| crystal | symmetry | theory | result |
|---|---|---|---|
| Mg2Co5B4 | Fmmm | r2SCAN | nearest neighbours (Co–B) 1.93 Å; nearest neighbours (Mg–B) 2.68 Å |
| MgMnV2O6 | Cm | r²SCAN+U | electrons per atom (filled shells, Mn 3d) 5.2; band centre from the valence band top (filled shells, Mn 3d) -2.51 eV; electrons per atom (filled shells, V 3d) 3.0; band centre from the valence band top (filled shells, V 3d) -3.47 eV; electrons per atom (filled shells, O 2p) 5.0; band centre from the valence band top (filled shells, O 2p) -3.99 eV |